Computed values

Within DFT-PBEsol, D022 TiAl3 (space group I4/mmm) is found to have a density of states within about 0.2 eV of the Fermi level of 0.438 states/eV per atom, a mean Fermi velocity of 4.659 10⁵ m/s, a shear modulus (Hill average) of 91.90 GPa, a Young's modulus (Hill average) of 216.3 GPa, an elastic constant C11 of 201.5 GPa and an elastic constant C12 of 90.03 GPa. As measured, TiAl3 (I4/mmm) has a shear modulus of 93 GPa (tI8, polycrystal, average of single-crystal constants), a Young's modulus of 215.7 GPa (D0_22), a C11 of 217.7 GPa (tetragonal, single crystal) and a C12 of 57.7 GPa (tetragonal, single crystal). Ti2Co3Al2 (space group R3m) was studied in DFT-r2SCAN, where its density of states within about 0.2 eV of the Fermi level equals 0.751 states/eV per atom and its largest spin moment on one atom equals 1.518 μB. Fe5Cu2Ni (space group R-3m) was studied in DFT-PBEsol, where its density of states within about 0.2 eV of the Fermi level equals 1.243 states/eV per atom, its spin polarisation near the Fermi level equals -73.73 % and its largest spin moment on one atom equals 2.610 μB. FeCo5 (space group Cmmm) was studied in mBEEF, where its density of states within about 0.2 eV of the Fermi level equals 0.556 states/eV per atom, its spin polarisation near the Fermi level equals -52.56 % and its largest spin moment on one atom equals 2.913 μB.